First-principles data

tetragonal Ni-Pd-Cu compound Ni₅PdCu₂ (#139) by PET-OMat-S (machine-learned potential) -> average volume per atom 12 Å³/atom
monoclinic In₆S₂Se₂Te₅ (#12) by r2SCAN (remark: doubtful: it includes the strain energy of another functional's geometry) -> formation energy per atom -0.5 eV/atom